First-principles data

1. asymmetric 50.1° grain boundary (2 -3 0)/(-2 8 -7) (Σ39) in fcc Rh: r²SCAN + Landauer transport (remark: this method missed its lab check; a form of nearly equal energy has another resistance) Sharvin-corrected specific resistance 0.437 fΩ m², average reflection probability R for electrons incident from the (2 -3 0) grain 50.8 %, average reflection probability R for electrons incident from the (-2 8 -7) grain 49.8 %, Landauer conductance per unit area 1.152 ×10¹⁵ S/m²